Calculations on CdHfCl6 [R-3m, #166] with PET-OMat-S (machine-learned potential) (remark: doubtful: it includes the strain energy of another functional's geometry) yield a heat of formation of -1.72 eV per atom. Calculations on rock-salt KH with HSE06@PBE yield a calculated lowest direct bandgap of 4.501 eV.